At the r²SCAN on HSE06 geometries level, the Cl–Y complex (Cl_O–Y_Al) in corundum (alumina) (charge +2, spin 1/2, about C1 symmetry, nucleus: Cl with 3 Al at 2.15 to 2.25 Å and 1 Y at 2.55 Å, part of the defect, 6.12 Å from the atom with the most spin) (remark: the sign means little, as η is near 1) shows a ³⁵Cl nuclear quadrupole coupling constant e²qQ/h of 13.5 MHz.